compound  symmetry  theory  result
AgAlGe  Ima2  r2SCAN meta-GGA  total solar absorptance of a smooth, flat surface 24 %; −ε′/ε″ (633 nm) 0.72; optical reflectivity at a wavelength of 633 nm 75 %; daylight transmittance at a film thickness of 10 nm 13 %; 633 nm reflectivity contrast between light polarizations 12 points; avg. imaginary dielectric constant from band-to-band transitions (800–2500 nm) 75.6
Pt2Si3  #194  r2SCAN meta-GGA  total solar absorptance of a smooth, flat surface 43 %; −ε′/ε″ (633 nm) 0.03; optical reflectivity at a wavelength of 633 nm 46 %; daylight transmittance at a film thickness of 10 nm 35 %; 633 nm reflectivity contrast between light polarizations 2 points; avg. imaginary dielectric constant from band-to-band transitions (800–2500 nm) 20.6
InTaSe2  P-6m2  r2SCAN+rVV10  total solar absorptance of a smooth, flat surface 53 %; −ε′/ε″ (633 nm) 0.00; optical reflectivity at a wavelength of 633 nm 45 %
YCdSn3P5  #160  r2SCAN meta-GGA  total solar absorptance of a smooth, flat surface 48 %; −ε′/ε″ (532 nm) 0.00; optical reflectivity at a wavelength of 532 nm 48 %; daylight transmittance at a film thickness of 10 nm 21 %
Ca2GaN  Cmcm  r2SCAN+rVV10  total solar absorptance of a smooth, flat surface 54 %; −ε′/ε″ (1550 nm) 0.68; optical reflectivity at a wavelength of 1550 nm 60 %; daylight transmittance at a film thickness of 10 nm 42 %; 1550 nm reflectivity contrast between light polarizations 51 points; Ep,mid/Ep,max of the three principal plasma energies 0.77
Lu4NH4  #164  r2SCAN+rVV10  total solar absorptance of a smooth, flat surface 54 %; −ε′/ε″ (633 nm) 0.29; optical reflectivity at a wavelength of 633 nm 38 %; daylight transmittance at a film thickness of 10 nm 64 %; 633 nm reflectivity contrast between light polarizations 33 points
CaAuGa  #62  r2SCAN meta-GGA  total solar absorptance of a smooth, flat surface 40 %; −ε′/ε″ (350 nm) 0.48; optical reflectivity at a wavelength of 350 nm 46 %; daylight transmittance at a film thickness of 10 nm 26 %; 350 nm reflectivity contrast between light polarizations 31 points; Ep,mid/Ep,max of the three principal plasma energies 0.96
BiPtTe  P213  r2SCAN+rVV10  total solar absorptance of a smooth, flat surface 45 %
hafnium tritelluride (HfTe3)  #11  r2SCAN+rVV10  total solar absorptance of a smooth, flat surface 57 %; −ε′/ε″ (633 nm) 0.00; optical reflectivity at a wavelength of 633 nm 41 %
C14 CaAl2  -  r2SCAN meta-GGA  total solar absorptance of a smooth, flat surface 32 %; −ε′/ε″ (250 nm) 0.95; optical reflectivity at a wavelength of 250 nm 59 %; 250 nm reflectivity contrast between light polarizations 6 points
Pd2SnPo  P-6m2  r2SCAN meta-GGA  total solar absorptance of a smooth, flat surface 34 %; −ε′/ε″ (633 nm) 0.63; optical reflectivity at a wavelength of 633 nm 67 %; daylight transmittance at a film thickness of 10 nm 25 %
ScBe2P2  #164  r2SCAN meta-GGA  total solar absorptance of a smooth, flat surface 56 %; −ε′/ε″ (633 nm) 0.00; optical reflectivity at a wavelength of 633 nm 32 %; daylight transmittance at a film thickness of 10 nm 42 %; 633 nm reflectivity contrast between light polarizations 17 points; a* − b* 6